{"formula": "Ga8YCa2", "sg": "No. 71", "xc": "DFT-r2SCAN", "mean imaginary part of the interband dielectric function from 800 to 2500 nm": 23}
{"formula": "Bi2Sc2Ba2P", "sg": "No. 139", "xc": "r²SCAN+rVV10", "mean imaginary part of the interband dielectric function from 800 to 2500 nm": 8.6}
{"formula": "Sn2Ta5Si", "sg": "No. 140", "xc": "DFT-r2SCAN", "mean imaginary part of the interband dielectric function from 800 to 2500 nm": 41}
{"formula": "Pd4Ba3Ge2", "sg": "No. 12", "xc": "DFT-r2SCAN", "mean imaginary part of the interband dielectric function from 800 to 2500 nm": 24}
{"formula": "low-temperature Ir2LaSi2", "xc": "DFT-r2SCAN", "mean imaginary part of the interband dielectric function from 800 to 2500 nm": 20}
{"formula": "Sn4Ag2Y3", "sg": "No. 12", "xc": "DFT-r2SCAN", "mean imaginary part of the interband dielectric function from 800 to 2500 nm": 25}
{"formula": "Pt5ZrMg2", "sg": "No. 139", "xc": "DFT-r2SCAN", "mean imaginary part of the interband dielectric function from 800 to 2500 nm": 24}
{"formula": "Sc3GeSe2", "sg": "Immm", "xc": "DFT-r2SCAN", "mean imaginary part of the interband dielectric function from 800 to 2500 nm": 4.1}
{"formula": "Sn4Mg7La3", "sg": "No. 12", "xc": "DFT-r2SCAN", "mean imaginary part of the interband dielectric function from 800 to 2500 nm": 32}
{"formula": "PtNiMo2", "sg": "No. 59", "xc": "DFT-r2SCAN", "mean imaginary part of the interband dielectric function from 800 to 2500 nm": 50}
{"formula": "IrNi2Co2", "sg": "No. 12", "xc": "DFT-r2SCAN", "mean imaginary part of the interband dielectric function from 800 to 2500 nm": 61}
{"formula": "Ni2Ti2GeSb", "sg": "No. 122", "xc": "DFT-r2SCAN", "mean imaginary part of the interband dielectric function from 800 to 2500 nm": 2.8}
{"formula": "ZnLa2Sb4", "sg": "No. 115", "xc": "r²SCAN+rVV10", "mean imaginary part of the interband dielectric function from 800 to 2500 nm": 14}
{"formula": "Pd2IrLa3", "sg": "No. 65", "xc": "DFT-r2SCAN", "mean imaginary part of the interband dielectric function from 800 to 2500 nm": 19}
{"formula": "GaPd12Sc3", "sg": "No. 123", "xc": "DFT-r2SCAN", "mean imaginary part of the interband dielectric function from 800 to 2500 nm": 24}
{"formula": "InY5Te4", "sg": "No. 87", "xc": "r²SCAN+rVV10", "mean imaginary part of the interband dielectric function from 800 to 2500 nm": 11}
{"formula": "Pd2Sr3P4", "sg": "No. 12", "xc": "DFT-r2SCAN", "mean imaginary part of the interband dielectric function from 800 to 2500 nm": 9.0}
{"formula": "Rh3Zr4Ge", "sg": "No. 6", "xc": "DFT-r2SCAN", "mean imaginary part of the interband dielectric function from 800 to 2500 nm": 44}
{"formula": "CdPt2Ca2", "sg": "No. 71", "xc": "DFT-r2SCAN", "mean imaginary part of the interband dielectric function from 800 to 2500 nm": 17}
{"formula": "Al3NiZr", "sg": "No. 11", "xc": "DFT-r2SCAN", "mean imaginary part of the interband dielectric function from 800 to 2500 nm": 29}
{"formula": "La3RhIrPtSn3", "sg": "P-6", "xc": "DFT-r2SCAN", "mean imaginary part of the interband dielectric function from 800 to 2500 nm": 19}
{"formula": "AgMnBaAs2", "sg": "No. 119", "xc": "DFT-r2SCAN", "mean imaginary part of the interband dielectric function from 800 to 2500 nm": 11}
{"formula": "long-period superstructure epsilon-SnCu3", "xc": "DFT-r2SCAN", "mean imaginary part of the interband dielectric function from 800 to 2500 nm": 20}
{"formula": "Pt4Fe", "sg": "No. 166", "xc": "DFT-r2SCAN", "mean imaginary part of the interband dielectric function from 800 to 2500 nm": 52}